{"compound": "MgTiRhAl", "space_group": "#216", "method": "DFT-PBEsol", "incompressibility [GPa]": 140}
{"compound": "Ni6InSb", "space_group": "#187", "method": "DFT-PBEsol", "incompressibility [GPa]": 187}
{"compound": "ordered Cd0.2Zn0.8Te", "space_group": "#156", "method": "PET-OMat-S (machine-learned potential)", "incompressibility [GPa]": 41}
{"compound": "Pd2Al3Sn", "space_group": "Pn-3m", "method": "PET-OMat-S (machine-learned potential)", "incompressibility [GPa]": 103}
{"compound": "In2GaNSb2", "space_group": "#156", "method": "DFT-PBEsol", "incompressibility [GPa]": 56}
{"compound": "ordered CGe0.5Si4.5", "space_group": "#156", "method": "DFT-PBEsol", "incompressibility [GPa]": 103}
{"compound": "ordered ZnS0.4Se0.2Te0.4", "space_group": "#119", "method": "PET-OMat-S+D3(BJ) (machine-learned potential)", "incompressibility [GPa]": 60}
{"compound": "Zr4MoPd", "space_group": "P4/mmm", "method": "DFT-PBEsol", "incompressibility [GPa]": 132}
{"compound": "Hf2PdSi2", "space_group": "Immm", "method": "DFT-PBEsol", "incompressibility [GPa]": 173}
{"compound": "ordered Cd0.5Zn0.5I1.5Br0.5", "space_group": "#1", "method": "MACE-MPA-0+D3(BJ) (machine-learned potential)", "incompressibility [GPa]": 8}
{"compound": "Sr4AgAs", "space_group": "#10", "method": "rVV10", "incompressibility [GPa]": 18}
{"compound": "ordered Sn0.2Si0.3Ge0.5", "space_group": "#160", "method": "DFT-PBEsol", "incompressibility [GPa]": 65}